compound; symmetry; case; lab value; method; remark; result
Ta(110) on top of rock salt-structured NaCl(001); -; -; -; r²SCAN+rVV10 with HSE06 band edges; -; electron injection barrier 2.09 eV
TiN(100) (Fm-3m) deposited on CoSi(100) (P213); -; -; -; r²SCAN+rVV10; -; "interfacial work of separation 2.71 J m⁻²; closest atomic contact across the interface 1.92 angstrom; contact potential across the interface -1.72 eV"
BaSiS3; P21/c; (001) surface; -; r²SCAN+rVV10; perhaps lowered by a distortion; specific surface energy 0.51 J m⁻²
SnSe2 on Mo0.75W0.25S2; -; -; -; r²SCAN+rVV10 with HSE06 band edges; this method failed a lab check: barrier for holes; valence-band edge of Mo0.75W0.25S2 above that of SnSe2 0.352 eV
Ni(110) (Fm-3m) deposited on CsCl(110) (Pm-3m); -; -; -; r²SCAN+rVV10; -; "closest atomic contact across the interface 2.56 angstrom; interface dipole 2.82 eV"
chalcopyrite CdSiAs2; I-42d; -; -; HSE06 with spin-orbit coupling where it matters, averaged at 300 K, over all directions; -; average effective mass of holes with the HSE06 hybrid functional 0.29 m₀
GaP(110) (F-43m) with an AlP(110) (F-43m) overlayer; -; -; the interface of AlP with GaP (zincblende): valence band offset = 0.55 eV (GaP's edge is the higher); r²SCAN+rVV10 with HSE06 band edges; -; "valence-band edge of AlP above that of GaP -0.660 eV; conduction-band edge of AlP above that of GaP -0.608 eV"
MoSSe on In2Se3-oct; -; -; -; r²SCAN+rVV10 with HSE06 band edges; -; conduction-band edge of MoSSe above that of In2Se3-oct 1.53 eV